formula & space group & case & functional & result & experimental value \\
\hline
trigonal F$_3$FrK$_2$ & P$\bar{3}$m1 & - & HSE06 hybrid DFT & heat of formation -2.70 eV per atom & - \\
trigonal ReW3S7Se & P3m1 & F_S center (site 7 of 7), 1 in 21 & r²SCAN+rVV10 & D(E) averaged from about 0.4 eV below to about 0.4 eV above E$_F$ 0.298 states/eV per atom & - \\
AuCu2 & I4/mmm & (110) surface, 6.5 Å film & r²SCAN+SOC & electron work function 4.92 eV & - \\
akimotoite (MgSiO3) & R-3 & Pt substituting for Si, 1 in 8 & LC-ωPBE & calculated width of the largest electronic gap close to E$_F$ 11.35 eV; calculated electronic gap between occupied and empty levels 11.35 eV & undoped MgSiO3 (enstatite, Pbca): band gap = 8.8 eV (300 K, normal-incidence specular reflectance) \\